DFT results

amorphous In-Ga oxide (In:Ga = 2:1), In atom (bonded to 6 O; 3.71 Å from the defect) at interstitial H (charge -1; as H on metal; nearest metals In at 1.7 Å, Ga at 2.6 Å, In at 2.8 Å, In at 3.0 Å and In at 3.4 Å) by HSE06 on r2SCAN geometries (remark: such values missed their lab check, which had only other elements; a learned potential made the glass; usually not the lowest form at this charge; includes a lasting rearrangement of the glass) -> C_Q (e²qQ/h) of ¹¹⁵In -172 MHz
a-In–Ga–Zn–O with cation ratio In:Ga:Zn = 10:1:1, In atom (bonded to 5 O; 3.70 Å from the defect) at an O vacancy holding one H (charge -1; as H on metal; the missing O was bonded to 4 In; nearest metals In at 2.0 Å, In at 2.0 Å, In at 2.5 Å, In at 2.5 Å and Zn at 3.4 Å) by HSE06 on r2SCAN geometries (remark: such values missed their lab check, which had only other elements; a learned potential made the glass; it may ionize in a larger cell; metals trap two of the electrons, and in HSE06 such forms are almost never as stable as charge +1) -> C_Q (e²qQ/h) of ¹¹⁵In 159 MHz
amorphous In-Zn oxide (In:Zn = 5:1), In atom (bonded to 5 O; to 6 O without the defect; 2.56 Å from the defect) at an O vacancy holding one H (charge +1; as H on metal; the missing O was bonded to 3 In and 1 Zn; nearest metals In at 2.1 Å, In at 2.2 Å, In at 2.6 Å, Zn at 3.3 Å and In at 3.4 Å) by LAK on r2SCAN geometries (remark: such values missed their lab check, which had only other elements; a learned potential made the glass) -> C_Q (e²qQ/h) of ¹¹⁵In -309 MHz
amorphous In-Zn-O with In:Zn = 2:1, In atom (bonded to 5 O; 3.64 Å from the defect) at an O vacancy (charge +2; the missing O was bonded to 2 In and 1 Zn; nearest metals In at 2.4 Å, Zn at 2.6 Å, In at 2.8 Å, In at 3.0 Å and In at 3.1 Å) by LAK on r2SCAN geometries (remark: such values missed their lab check, which had only other elements; a learned potential made the glass) -> C_Q (e²qQ/h) of ¹¹⁵In -228 MHz
a-In–Ga–Zn–O with cation ratio In:Ga:Zn = 3:2:1, In atom (bonded to 6 O; 3.66 Å from the defect) at an O vacancy holding one H (charge -1; as H on metal; the missing O was bonded to 1 In, 2 Ga and 1 Zn; nearest metals Ga at 1.8 Å, In at 1.9 Å, Ga at 2.3 Å, Zn at 2.3 Å and Ga at 3.5 Å) by HSE06 on r2SCAN geometries (remark: such values missed their lab check, which had only other elements; a learned potential made the glass; metals trap two of the electrons, and in HSE06 such forms are almost never as stable as charge +1) -> C_Q (e²qQ/h) of ¹¹⁵In -124 MHz
a-In–Ga–Zn–O with cation ratio In:Ga:Zn = 2:1:3, In atom (bonded to 5 O at 2.09 to 2.19 Å), defect-free quenched configuration #5 by r²SCAN (remark: such values missed their lab check, which had only other elements; a learned potential made the glass) -> C_Q (e²qQ/h) of ¹¹⁵In 288 MHz, EFG asymmetry parameter η 0.33
amorphous In-Ga-O with In:Ga = 3:1, In atom (bonded to 6 O at 2.10 to 2.36 Å) (the highest in coupling of 3 such), defect-free quenched configuration #8 by HSE06 on r2SCAN geometries (remark: such values missed their lab check, which had only other elements; a learned potential made the glass; the sign means little, as η is near 1) -> C_Q (e²qQ/h) of ¹¹⁵In 152 MHz
a-In–Ga–Zn–O with cation ratio In:Ga:Zn = 2:3:1, In atom (bonded to 5 O; to 6 O without the defect; 3.72 Å from the defect) at an O vacancy holding one H (charge +1; as H on metal; the missing O was bonded to 1 In, 2 Ga and 1 Zn; nearest metals Ga at 1.8 Å, Zn at 2.2 Å, In at 2.4 Å, Ga at 3.1 Å and Zn at 3.5 Å) by HSE06 on r2SCAN geometries (remark: such values missed their lab check, which had only other elements; a learned potential made the glass; includes a lasting rearrangement of the glass) -> C_Q (e²qQ/h) of ¹¹⁵In 150 MHz
amorphous-phase In$_{2}$O$_{3}$, In atom (bonded to 6 O at 2.12 to 2.53 Å), defect-free quenched configuration #5 by HSE06 on r2SCAN geometries (remark: such values missed their lab check, which had only other elements; a learned potential made the glass) -> C_Q (e²qQ/h) of ¹¹⁵In -163 MHz